{"formula": "TaVCSe2", "sg": "P3m1", "xc": "HSE06+D3(BJ)", "remark": "doubtful: it includes the strain energy of another functional's geometry", "energy of formation [eV/atom]": -0.82}
{"formula": "Zn5HgTe6", "sg": "R3", "case": "neutral Te vacancy (site 1 of 4), pure-element reservoirs, 24-atom supercell", "xc": "HSE06 hybrid DFT", "remark": "doubtful: it includes the strain energy of another functional's geometry", "defect formation energy [eV]": 1.93}
{"formula": "Sn2Si4C3Ge3", "sg": "P1", "case": "neutral C vacancy (next to 3 Si), pure-element reservoirs, 24-atom supercell", "xc": "HSE06 hybrid DFT", "remark": "doubtful: it includes the strain energy of another functional's geometry", "defect formation energy [eV]": -1.10}
{"formula": "Al2AgTi(100) surface", "sg": "I-4m2", "case": "5.8 Å thick film", "xc": "HSE12", "work function [eV]": 4.00}
{"formula": "C14 WBe2", "case": "Ta substituting for W, sublattice concentration 1/12", "xc": "HSE06 hybrid DFT", "remark": "doubtful: it includes the strain energy of another functional's geometry", "substitution energy [eV]": 0.16}
{"formula": "InMn4Hf", "sg": "F-43m", "case": "Ti substituting for Hf, sublattice concentration 1/4", "xc": "r2SCAN+rVV10", "remark": "doubtful", "density of states within about 0.4 eV of the Fermi level [states/eV per atom]": 0.610, "spin polarisation near the Fermi level [%]": -7.28, "net spin moment of the cell [μB]": 51.66, "largest spin moment on one atom [μB]": 3.641}
{"formula": "PuOI", "sg": "P4/nmm", "xc": "DFT (PBEsol)", "net moment [μB/atom]": 1.67}
{"formula": "InPdPtLa(11-20) surface", "sg": "P-6m2", "case": "11.5 Å thick film", "xc": "DFT (PBEsol)", "remark": "doubtful", "density of states within about 0.2 eV of the Fermi level [states/eV per atom]": 0.498}